Calculated properties

LDA run on TiV2Mo (F-43m) finished: atomic volume = 13.8 Å³/atom
GGA-PBEsol run on Ga2PN (#123) finished: atomic volume = 13.2 Å³/atom